At the r²SCAN+rVV10 level, Sc single atom on pristine 1T-phase HfS₂ monolayer, free-standing (in its adsorbed configuration) (remark: the spin state depends on the k-mesh) shows a Hirshfeld spin population of Sc, N↑ − N↓ of 0.55 μ_B and a total spin moment of the cell of 3 μ_B.